DFT results

Crystal	Case	Theory	Result
non-polar Pbcn phase of HfO2	clamped to the polar phase's (001) plane at +2% biaxial strain, in its own lowest orientation	r2SCAN+rVV10	average Bader charge of Hf 2.75 e; average Bader charge of O -1.38 e
P42/nmc Hf0.5Zr0.5O2 containing 1.56% uncompensated V_O per O site	clamped to the polar phase's (111) plane at 0% biaxial strain, in its own lowest orientation, one quasi-random Hf16Zr16O63 cell	r2SCAN+rVV10	average Bader charge of Hf 2.74 e; average Bader charge of Zr 2.62 e; average Bader charge of O -1.36 e
polar orthorhombic (Pca21) HfO2 with uncompensated vacancies on 3.12% of the O sites	(001) film at -2% biaxial strain, Hf32O62 cell	r2SCAN+rVV10	average Bader charge of Hf 2.64 e; average Bader charge of O -1.36 e
monoclinic (P21/c) Hf0.5Zr0.5O2	clamped to the polar phase's (111) plane at +2% biaxial strain, in its own lowest orientation, one quasi-random Hf16Zr16O64 cell	r2SCAN+rVV10	average Bader charge of Hf 2.72 e; average Bader charge of Zr 2.68 e; average Bader charge of O -1.35 e
HfO2, polar orthorhombic Pca21 structure, O sublattice 1.56% vacant with no charge compensation	clamped to the polar phase's (001) plane at +2% biaxial strain, in its own lowest orientation, Hf32O63 cell	r2SCAN+rVV10	average Bader charge of Hf 2.69 e; average Bader charge of O -1.37 e
monoclinic Hf0.75Zr0.25O2 (P21/c) with uncompensated O vacancies on 1.56% of O sites	stress-free, one quasi-random Hf24Zr8O63 cell	r2SCAN+rVV10	average Bader charge of Hf 2.72 e; average Bader charge of Zr 2.54 e; average Bader charge of O -1.36 e
Hf0.5Zr0.5O2, polar orthorhombic Pca21 structure, O sublattice 3.12% vacant with no charge compensation	(111) film at -2% biaxial strain, one quasi-random Hf16Zr16O62 cell	r2SCAN+rVV10	average Bader charge of Hf 2.71 e; average Bader charge of Zr 2.55 e; average Bader charge of O -1.36 e